{"compound": "PbSe", "system": "2D sheet, biaxially strained in plane by +2%", "method": "DFT (PBEsol)", "remark": "without LO-TO splitting", "highest Γ-point phonon frequency [cm⁻¹]": 179}
{"compound": "InAlP2", "space_group": "P-4m2", "system": "+2.4% [001] uniaxial strain", "method": "DFT (PBEsol)", "remark": "without LO-TO splitting", "highest Γ-point phonon frequency [cm⁻¹]": 407}